Calculated properties

With ωB97M-V//r²SCAN+rVV10, we obtain for the ligand transfer Cl* + H(Me2amd) → Me2amd* + HCl (Me2amd = N,N'-dimethylacetamidinate), which hands Me2amd to a top Hf atom (originally bonded to 4 O and 3 Cl) on Cl-terminated m-HfO2(-111) (9.2 Cl nm⁻²) (in-plane supercell area: 1.31 nm2) (remark: r2SCAN+rVV10 missed its lab check on barriers; a lower path may exist; a surface atom is also pulled from its site; includes a rearrangement after desorption; includes the strain of a crowded layer; the saddle may be that of another motion) an overall activation energy with desorption included, taken as the largest climb from any state to a later one of 2.45 eV.